{"compound": "MoWO6", "space_group": "Amm2, #38", "system": "+1.6% biaxial strain in the (001) plane, other dimensions held", "method": "PBE", "conduction-band effective mass [m_0]": 0.47}
{"compound": "TlMnF3 (thallium manganese trifluoride)", "space_group": "Pm-3m, #221", "system": "+1.5% uniaxial strain along [001]", "method": "PBE", "remark": "doubtful", "conduction-band effective mass [m_0]": 0.50}
{"compound": "GeSi3", "space_group": "Cm, #8", "method": "LDA", "remark": "doubtful", "conduction-band effective mass [m_0]": 0.27}
{"compound": "SnWS5", "space_group": "C2, #5", "method": "WC", "remark": "doubtful: the gap is so narrow that the bands may be inverted", "conduction-band effective mass [m_0]": 0.21}
{"compound": "SnSi7C8", "space_group": "R3m, #160", "method": "GFN1-xTB (tight binding)", "conduction-band effective mass [m_0]": 0.83}
{"compound": "GaAl2B3N6", "space_group": "Cm, #8", "system": "+0.75% uniaxial strain along [010]", "method": "vdW-DF-C09", "conduction-band effective mass [m_0]": 0.55}
{"compound": "In2SeS", "space_group": "P-6m2, #187", "method": "vdW-DF-C09", "conduction-band effective mass [m_0]": 0.08}
{"compound": "Sc4InN5", "space_group": "C2/m", "system": "+1% biaxial strain in the (001) plane", "method": "PBEsol", "conduction-band effective mass [m_0]": 0.44}
{"compound": "ScSi2NbO8", "space_group": "I-4m2, #119", "system": "-3.6% biaxial strain in the (110) plane", "method": "r2SCAN", "conduction-band effective mass [m_0]": 1.67}
{"compound": "Ta2O5 (ditantalum pentoxide)", "space_group": "C2/m, #12", "system": "-1.5% biaxial strain in the (001) plane", "method": "LDA", "conduction-band effective mass [m_0]": 0.43}
{"compound": "HfSiC2", "space_group": "P6_3mc, #186", "method": "r2SCAN", "conduction-band effective mass [m_0]": 0.53}
{"compound": "HgZn5Te6", "space_group": "Cm, #8", "method": "MS2", "conduction-band effective mass [m_0]": 0.08}
{"compound": "CsH2PO4", "space_group": "P21/m", "system": "+1.5% biaxial strain in the (001) plane, other dimensions held", "method": "revPBE+D3(BJ)", "conduction-band effective mass [m_0]": 0.48}
{"compound": "Li2SbNbO6", "space_group": "R-3, #148", "method": "PBEsol", "conduction-band effective mass [m_0]": 0.73}
{"compound": "YTaO4", "space_group": "P-4m2", "method": "PBE", "remark": "doubtful", "conduction-band effective mass [m_0]": 0.70}
{"compound": "wurtzite-derived Zn3WN4", "system": "-3.6% biaxial strain in the (100) plane, other dimensions held", "method": "PBEsol", "remark": "doubtful", "conduction-band effective mass [m_0]": 1.46}
{"compound": "HfWO5", "space_group": "Pm, #6", "system": "+2.4% shear strain between [010] and [001]", "method": "PBEsol", "conduction-band effective mass [m_0]": 0.62}
{"compound": "MgTiO3 (magnesium titanium trioxide)", "space_group": "P4mm, #99", "method": "r2SCAN+D3(BJ)-ATM", "remark": "doubtful", "conduction-band effective mass [m_0]": 1.03}
{"compound": "AuAlTi2O6", "space_group": "Pmm2, #25", "method": "LDA+U", "remark": "doubtful", "conduction-band effective mass [m_0]": 0.85}
{"compound": "InGaO3", "space_group": "R3c, #161", "method": "GLLB-SC", "conduction-band effective mass [m_0]": 0.24}
{"compound": "Sc5B2N7", "space_group": "R3m, #160", "method": "LDA", "conduction-band effective mass [m_0]": 2.15}
{"compound": "WN2 (tungsten dinitride)", "space_group": "Fd-3m, #227", "method": "r2SCAN", "conduction-band effective mass [m_0]": 0.16}
{"compound": "BiSbSTe2", "space_group": "R3m", "system": "+2.4% biaxial strain in the (0001) plane, other dimensions held", "method": "PBE+D3(BJ)", "conduction-band effective mass [m_0]": 0.20}
{"compound": "SnO", "space_group": "Pmn21", "method": "MS2", "conduction-band effective mass [m_0]": 0.31}
{"compound": "CaMnO3", "space_group": "I4/mcm", "method": "PBE", "remark": "doubtful", "conduction-band effective mass [m_0]": 0.37}
{"compound": "MgSn2ZnO4", "space_group": "Pm, #6", "method": "vdW-DF", "conduction-band effective mass [m_0]": 0.45}
{"compound": "WMoTe4", "space_group": "P-6m2, #187", "method": "rev-vdW-DF2", "conduction-band effective mass [m_0]": 0.46}
{"compound": "Mg3Hg3S5Se", "space_group": "P3m1, #156", "method": "r2SCAN", "conduction-band effective mass [m_0]": 0.12}
{"compound": "Ge5SiN8", "space_group": "R-3m, #166", "method": "PBEsol", "conduction-band effective mass [m_0]": 0.40}
{"compound": "BiSi2NbO8", "space_group": "I-4m2", "method": "PBE", "conduction-band effective mass [m_0]": 1.41}
{"compound": "3C-SiC", "space_group": "F-43m", "system": "+3% uniaxial strain along [110]", "experiment": "unstrained SiC (zincblende, F-43m): electron mass = 0.31 m_e", "method": "vdW-DF-cx", "conduction-band effective mass [m_0]": 0.30}
{"compound": "rhombohedral perovskite potassium metaniobate", "method": "r2SCAN", "conduction-band effective mass [m_0]": 0.92}